Simulation summary

rubidium vanadium selenide (RbVSe2) (I-4m2, no. 119) | SevenNet-0 (machine-learned potential) | E_form: -0.8 eV per atom
hafnium vanadium nitride (Hf2V2N3) (I4/mmm, no. 139) | optB86b-vdW | electronic DOS in a window of about ±0.2 eV centered on the Fermi energy: 0.540 states/eV per atom
In2HgTe2 (P21/m) | DFT (PBEsol) | lowest optical phonon frequency at Γ (imaginary shown as negative): 20.34 cm⁻¹
HfZrVN2 (R3m), on the lattice of HfZrNbN2 | DFT (r2SCAN) | average nearest-neighbor distance ⟨d_NN⟩: 2.211 angstrom | average of the 3 shortest interatomic distances from the V site: 2.113 angstrom
vanadium rhodium silicide (V6RhSi) (Pm-3, no. 200) | DFT (r2SCAN) | electronic DOS in a window of about ±0.2 eV centered on the Fermi energy: 1.126 states/eV per atom
NaZn2AlSe3S (Cm, no. 8) | DFT (PBEsol) | Voigt–Reuss–Hill shear modulus: 17.28 GPa | isotropic Young's modulus in the Voigt–Reuss–Hill (VRH) scheme: 46.73 GPa | highest Gamma-point phonon wavenumber of the calculated cell: 415.3 cm⁻¹ | Poisson's ratio (Hill): 0.352 | longitudinal wave velocity of the polycrystalline aggregate: 4.345 km s⁻¹ | aggregate shear-wave velocity V_S: 2.076 km s⁻¹
silver cadmium selenide (Ag2CdSe4) (I41/a, no. 88) | DFT-LDA (remark: doubtful: the cell's symmetry or starting geometry may have kept it from a lower structure) | electronic DOS in a window of about ±0.4 eV centered on the Fermi energy: 0.375 states/eV per atom
CsRb2K3TeS2Se3 (P1, no. 1) | HISS | bulk modulus B_0: 15 GPa
Ru3AgCu2 (P4/mmm) | hybrid DFT (HSE06) | calculated bandgap: 0.0 eV
intermetallic Ba2SrSc (P4mm, no. 99) | DFT (PBEsol) | E_form: 0.2 eV per atom
strontium tantalum fluoride (SrTaF7) (P21/m, no. 11) | DFT (PBEsol) | E_form: -3.5 eV per atom
gallium niobium oxide (GaNbO4) (Cmcm, no. 63) | DFT (r2SCAN) (remark: without LO-TO splitting) | highest phonon wavenumber at q = 0 (without LO–TO splitting): 916 cm⁻¹
intermetallic MgAu2ZnSn (P3m1, no. 156) | DFT (r2SCAN) | V/N: 20 Å^3/atom
YClIBr (C2, no. 5) | PET-OMat-S+D3(BJ) (machine-learned potential) | V/N: 37 Å^3/atom
intermetallic Nb3IrRu2 (P4/mmm, no. 123) | DFT-LDA | V/N: 15 Å^3/atom
strontium zinc oxide (SrZn2O3) (Immm, no. 71) | r2SCAN+D4 | V/N: 12 Å^3/atom